a-Si₃N₄ surface bearing 4.3 NH₂ groups and 4.3 NH groups per nm², reaction [C4H7O2]* + HfCl4 → Cl* + [C4H7O2]HfCl3 at a full inhibitor layer of butanoic acid (bound by nPrCOOH + NH2* → C4H7O2* + NH3; 4.3 per nm²), 1.16 nm² cell / HSE06-D3(BJ)//r2SCAN+rVV10 (remark: not checked against measurements; its edge-sharing tetrahedra may be unusually reactive; one patch of a glass that a learned potential made; the separated products may be too high; the slab has a lower form) / reaction energy (from the separated reactants to the separated products) 0.16 eV
the reaction SiFN(CH3)2* → N(CH3)2* + SiF* on Ru/Si-terminated CsCl-type RuSi(110) / r2SCAN+rVV10//rev-vdW-DF2 (remark: not checked against measurements) / reaction energy (each species adsorbed separately) 0.92 eV
(0001) surface of ruthenium carrying 4.0 F per nm² on the terrace, etch step *RuO2F + *F → RuO2F2(g) (the Ru is an adatom, and takes F from the terrace), 1.01 nm² cell / RPBE//r2SCAN+rVV10 (remark: not checked against measurements; the path was followed in a higher electronic state) / reaction energy (to the adsorbed products, before desorption) 0.39 eV / desorption energy of the gaseous product 2.93 eV
dissociation step *Al(CH₃)Br₂ → *AlBr₂ + *CH₃ on the (111) facet of Al₃Sc terminated by both Al and Sc / optB88-vdW//rev-vdW-DF2 (remark: this method puts whole depositions too far uphill) / reaction energy (each species adsorbed separately) 0.36 eV
the reaction H2* + Br* → HBr* + H* on Si-terminated C54-TiSi2(111) / r2SCAN+rVV10//rev-vdW-DF2 (remark: not checked against measurements) / reaction energy (each species adsorbed separately) 0.69 eV
reaction of adsorbed C₆H₆ with adsorbed O to form adsorbed cyclic CCHCHCHCHCH and adsorbed OH on Rh(111) / rev-vdW-DF2 (remark: not checked against measurements) / reaction energy (each species adsorbed separately) 0.92 eV
the reaction Nb(CH3)Cl2* → NbCl2* + CH3* on Si-terminated NbSi2(10-12) / optB88-vdW//rev-vdW-DF2 (remark: this method puts whole depositions too far uphill; the surface itself rearranges) / reaction energy (each species adsorbed separately) -0.44 eV
Si(110), with one H on each top Si atom, reaction PH3 → PH2* + H* (opening one of the surface's Si-Si bonds), 1.25 nm² cell / ωB97M-V//r2SCAN+rVV10 (remark: not checked against measurements) / reaction energy (from the separated reactants to the adsorbed products) 0.17 eV
elementary step AlH(CH₃)Cl* → AlH(CH₃)* + Cl* at the Al/Co-terminated (110) surface of CoAl / optB88-vdW//rev-vdW-DF2 (remark: this method puts whole depositions too far uphill) / reaction energy (each species adsorbed separately) -0.24 eV
clean Mo(110), reaction Mo(cht)(CO)3 → Mo(cht)(CO)3* (between the inhibitors; Mo(cht)(CO)3 = tricarbonyl(cycloheptatriene)molybdenum) at a full inhibitor layer of (dimethylamino)trimethylsilane (bound by SiMe3(NMe2) → SiC5H14N* + ½ H2; 2.0 per nm²), 1.54 nm² cell / optB88-vdW//r2SCAN+rVV10 (remark: not checked against measurements; the inhibitors move aside, over an unknown barrier) / reaction energy (from the separated reactants to the adsorbed products) -4.09 eV
dissociation step HI(a) → H(a) + I(a) on TiAl(110) (γ phase, Al termination) / r2SCAN+rVV10//rev-vdW-DF2 (remark: not checked against measurements; the slab's lower magnetic state isn't used) / reaction energy (each species adsorbed separately) -1.87 eV
reaction Cu(acac)2* + O* → Cu(acac)* + CH3C(O)2CHC(CH3)O* on Cu(111), acac: acetylacetonate / r2SCAN+rVV10//rev-vdW-DF2 (remark: this method puts whole depositions too far uphill) / reaction energy (each species adsorbed separately) 0.21 eV
H-terminated Ge(001)-(2×1) except at the reaction site, reaction Ge2H6(g) → GeH3* + GeH3* (dissociative adsorption) at the two atoms of one dimer (bare Ge and bare Ge), 2.56 nm² cell / HSE06-D3(BJ)//r2SCAN+rVV10 (remark: not checked against measurements; other bonds change too; the product isn't quite the equation's) / reaction energy (from the separated reactants to the product) -0.80 eV
TiN(100) (clean surface), reaction [C2H3O2]* + MoO2Br2 → Br* + [C2H3O2]MoO2Br* at a full inhibitor layer of acetic acid (bound by AcOH → C2H3O2* + ½ H2; 5.6 per nm²), 1.78 nm² cell / rev-vdW-DF2//r2SCAN+rVV10 (remark: not checked against measurements; in the adsorbed product the ligand only bridges to the surface) / reaction energy (from the separated reactants to the adsorbed products) 0.03 eV
α-cristobalite SiO₂(101) with 4.9 single Si-OH groups per nm², reaction O-AlMe(OiPr)* → O-AlHMe* + Me2C=O (β-hydride elimination; following O-H* + AlMe2(OiPr) → O-AlMe(OiPr)* + CH4; the grafted Al is bonded to one O and one OH of the surface), 1.63 nm² cell / HSE06-D3(BJ)//r2SCAN+rVV10 (remark: not checked against measurements) / reaction energy (to the separated products) 2.69 eV / reaction energy (to the separated products, at the best site found) 2.56 eV / reaction energy (to the adsorbed products, before desorption) 1.88 eV / desorption energy of the gaseous product 0.81 eV
H elimination from adsorbed cyclo[C(CHCH₃)CHCHCHCH] to adsorbed cyclo[C(CHCH₃)CCHCHCH] plus adsorbed H on the Si-terminated NiSi₂(111) surface / RPBE//rev-vdW-DF2 (remark: not checked against measurements) / reaction energy (each species adsorbed separately) 0.62 eV
the reaction hfac* → CHC(CF3)O* + CF3CO* on Ir(211), hfac: hexafluoroacetylacetonate / optB88-vdW//rev-vdW-DF2 (remark: not checked against measurements) / reaction energy (each species adsorbed separately) -0.47 eV
aminated monoclinic HfO₂(001) with bridging NH₂ and OH densities of 3.8 and 3.8 nm⁻², etch step HF(g) → F (on 1 Hf) + H (on 1 O) (HF splitting its H-F bond, starting over Hf and O), 1.06 nm² cell / HSE06-D3(BJ)//r2SCAN+rVV10 (remark: not checked against measurements; the surface is metastable, as it has a lower form) / reaction energy (from the separated reactants to the product) -1.20 eV / energy of the same dissociation (from the separated reactants to its lowest product found, which may be bonded otherwise than in the equation) -1.39 eV
bond scission of adsorbed SiH₃SiH₂SiH₂ that gives SiH₂SiH₂* and SiH₃* on Si-terminated WSi₂(112) with the tetragonal crystal structure / optB88-vdW//rev-vdW-DF2 (remark: not checked against measurements) / reaction energy (each species adsorbed separately) -0.90 eV
elementary step SiH₃SiH(ad) → SiH₃(ad) + SiH(ad) on TiSi(210) terminated by Si atoms (axis order b < c < a) / RPBE//rev-vdW-DF2 (remark: not checked against measurements) / reaction energy (each species adsorbed separately) 0.23 eV
H atom transfer from adsorbed RuH₂(PF₃) to the Al-terminated RuAl(100) surface, leaving RuH(PF₃)* / optB88-vdW//rev-vdW-DF2 (remark: this method puts whole depositions too far uphill) / reaction energy (each species adsorbed separately) 0.71 eV
splitting of surface-bound Mo(NH₂)Cl₂ into surface-bound Mo(NH₂)Cl and one chlorine adatom on the (001) face of beta-Mo₂N terminated by molybdenum and nitrogen / optB88-vdW//rev-vdW-DF2 (remark: this method puts whole depositions too far uphill; the program warned about an electronic state) / reaction energy (each species adsorbed separately) -0.22 eV
clean W(110), reaction [C4H10O3Si]H* + HfCl4 → [C4H10O3Si]HfCl3* + HCl at a full inhibitor layer of butyltrihydroxysilane (bound by Si(nBu)(OH)3 → SiC4H11O3* + ½ H2; 5.4 per nm²), less one molecule per cell,, 1.48 nm² cell / r2SCAN+rVV10 (remark: not checked against measurements; the reference layer relaxed to a lower form; the separated products may be too high) / reaction energy (from the separated reactants to the separated products) 0.34 eV
reaction Cu(cyclo[CCHCHCHCH])* → Cu* + cyclo[CCHCHCHCH]* on Al-terminated θ-CuAl2(001) / RPBE//rev-vdW-DF2 (remark: this method puts whole depositions too far uphill; the surface itself rearranges) / reaction energy (each species adsorbed separately) -0.07 eV